First-principles data

According to SevenNet-0 (machine-learned potential), a sheet of SnGeBi2Sb2Te8 has an E$_{mix}$ (reference: SnBiSbTe$_{4}$ and GeBiSbTe$_{4}$ sheets of the same type) of 0.288 meV atom⁻¹.